According to r2SCAN, an O atom (bonded to 2 In and 3 Zn; 3.11 Å from the defect) at an O vacancy with one H 4.2 Å away (charge +1; as H on metal; the missing O was bonded to 3 In and 1 Zn; the metals nearest to the vacant site are In at 2.0 Å, In at 2.3 Å, In at 2.5 Å, Zn at 2.6 Å and Zn at 2.6 Å) in amorphous oxide of In and Zn in the atomic ratio 1:1 (remark: not checked against measurements; a learned potential made the glass; without the cell's charged background, about 0.2 eV higher per unit of positive charge; with the core hole its sign may differ) has an O 1s BE shift (initial state only) vs. mean O BE of the defect-free film of -0.06 eV and an initial-state contribution to the O 1s binding energy shift, referenced to the same atom with no defect present of -0.10 eV.
According to PBEsol + non-self-consistent spin-orbit coupling on rescaled r2SCAN geometries, an isolated [110] wire in vacuum, 0.92 nm in diameter, of cubic Nb3Al (Pm-3n) (longitudinal transport at 300 K, one 28-atom Al7Nb21 unit per period) (remark: not checked against measurements; functionals differ widely on its moments; run without spin, though it may be magnetic) has a ballistic conductance at E − EF = -0.2 eV of 1.85 G₀, a ballistic conductance at E − EF = -0.1 eV of 1.40 G₀, a ballistic conductance at E − EF = +0.1 eV of 0.696 G₀ and a ballistic conductance at E − EF = +0.2 eV of 1.09 G₀.
According to r2SCAN, a Ga atom (bonded to 5 O; to 4 O without the defect; 2.29 Å from the defect) at interstitial H (charge +1; as a hydroxyl; nearest metals Ga at 2.3 Å, In at 2.7 Å, In at 2.7 Å, In at 2.9 Å and In at 2.9 Å) in non-crystalline In–Ga–Zn oxide with [In]:[Ga]:[Zn] = 3:1:2 (remark: such values missed their lab check; a learned potential made the glass; includes a lasting rearrangement of the glass) has a nuclear quadrupole coupling constant C_Q of ⁷¹Ga of -8.6 MHz and an asymmetry parameter of the nuclear quadrupole interaction of 0.55.
According to r2SCAN, one additional Ga atom in a densified amorphous SiO2 network (charge state +1, averaged over the lowest-energy site in each cell) (remark: this method missed its lab check; the glass is a bond-switching model) has a shortest interatomic distance from Ga of 2.45 Å.
According to r2SCAN, a Si vacancy near the SiO2/Si(111) interface (Δz = 0.7 Å into Si from interface 2, bonded to 1 O, 3 Si) (remark: one site in one model; not converged with the cell's size; the same calculation in HSE06 missed its lab check) has an Et − Ev (0/-1), Si of 0.66 eV.
According to HISS, Ti_Hf in HfZrO4 (Pc) (spin state with total moment 0 μB for defect charge 0 and 1 μB for defect charge -1) (remark: the host also self-traps holes; such values missed their lab check) has an Eem^vert (h⁺ capture, initial q = -1) of 2.70 eV and a vertical photoionization energy for hole emission from charge state 0 of 5.15 eV.
At the r2SCAN+rVV10 level, the band of the antisymmetric Hf-Cl stretch of Cl bonded to Hf (one mode per cell) at the reacting site after the step Hf-O-H* + HfCl4 → Hf-O-HfCl3* + HCl (earlier: HfCl4 binds at O-H and loses Cl as HCl, then H2O replaces the grafted group's Cl with OH, releasing HCl (three times)) on α-cristobalite SiO2(101) with 4.9 single silanols per nm² (1.6 nm² cell) (remark: such values missed their lab check in r2SCAN+rVV10; the product may have lower forms; less sure, as it couples to atoms that were held) shows a ν̃_harm of 312 cm⁻¹.
According to binary-encounter-Bethe (BEB) theory on G0W0 levels//ωB97X-D3(BJ), gaseous InMeBr (name: bromo(methyl)indium) (remark: not checked against measurements) has a total electron impact ionisation cross-section at 50 eV of 12.1 Å², a total electron impact ionisation cross-section at 70 eV of 12.4 Å², a total electron impact ionisation cross-section at 100 eV of 11.8 Å², a total electron impact ionisation cross-section at 200 eV of 9.20 Å², a total electron impact ionisation cross-section at 500 eV of 5.42 Å² and a total electron impact ionisation cross-section at 1000 eV of 3.31 Å².
At the rev-vdW-DF2 level, atomic hydrogen incorporated interstitially just below the Al-terminated (100) facet of NiAl (7 H adatoms per cell (10.6 nm⁻²), the most weakly bound one moved to its preferred site between 2.15 and 4.3 Å deep while the rest remain adsorbed) shows a lowest of the three H normal-mode frequencies in a rigid host of 652 cm⁻¹, a middle of the three vibrational frequencies of H (host atoms fixed) of 685 cm⁻¹ and a ν_max(H) (highest of 3 modes, fixed host) of 1583 cm⁻¹.
According to HSE06, the (H_i + Y_Zr) complex in tetragonal ZrSiO4 (I41/amd) (charge -1, spin 1/2, about C1 symmetry, nucleus: Si with 4 O at 1.59 to 1.68 Å, 3.9 Å from the atom with the most spin) (remark: this charge is never the stable one; the isotropic part lacks core polarization) has an isotropic hyperfine constant a(²⁹Si) of -6.69 MHz and an axial component b of the ²⁹Si hyperfine tensor (A∥ = a + 2b) of -0.54 MHz.
At the r2SCAN+rVV10//rev-vdW-DF2 level, the transfer of one nitrogen atom from HCN* to the surface, leaving CH*, on Al/Co-terminated CoAl(110) at an initial coverage of 14.3 Al* per nm² (periodic surface cell of 0.91 square nanometres) (remark: not checked against measurements; the surface itself rearranges; the slab's lower magnetic state isn't used) shows a reaction energy with each species adsorbed separately of -1.80 eV.
At the r2SCAN+rVV10 level, antipolar Pbca-Hf0.5Zr0.5O2 with 6.25% of the host cations replaced by potassium and 4.69% of the oxygen sites left vacant to compensate (stress-free, Hf15Zr15K2O61 SQS supercell, one configuration) shows a cell volume per cation of 33.72 Å^3.